Simulation summary

When one impact of a neutral 50 eV Ar atom on dimerized Si(100) (2×1) with a single Br chemisorbed on every dimer atom (incident at 30° from the normal, on a line that passes 1.79 Å from Br 2.1 Å above the top and 1.40 Å from Si at the top, slab at 0 K) is calculated with PBEsol molecular dynamics (remark: not checked against measurements; one trajectory, not a mean), the greatest depth of the Ar (below the host's highest atom, negative above it) is 0.78 Å and the greatest recoil energy of any of the slab's atoms is 25.77 eV.
When one impact of a neutral 50 eV Ar atom on Mo(110) covered by a half-monolayer O adlayer in threefold hollows, (2×1) periodicity (along the surface normal, aimed 0.1 Å off the midpoint of the widest opening between the top atoms, line of flight 1.57 Å from Mo 0.1 Å down and 1.60 Å from Mo 0.1 Å down from the top, substrate at 0 K) is calculated with r²SCAN molecular dynamics (remark: one trajectory, not a mean), the greatest depth of the Ar (below the host's highest atom, negative above it) is 0.98 Å, the closest approach of the projectile to any Mo atom is 1.47 Å, the closest approach of the projectile to any O atom is 2.54 Å, the greatest recoil energy of any of the slab's Mo atoms is 18.74 eV and the greatest recoil energy of any of the slab's O atoms is 0.82 eV.